Simulation summary

DFT-r2SCAN run on Au2Cu in Pnma, (010) surface, 8.0 Å film (remark: doubtful: the k-mesh, or the interpolation on it, may be too coarse) finished: work function = 4.84 eV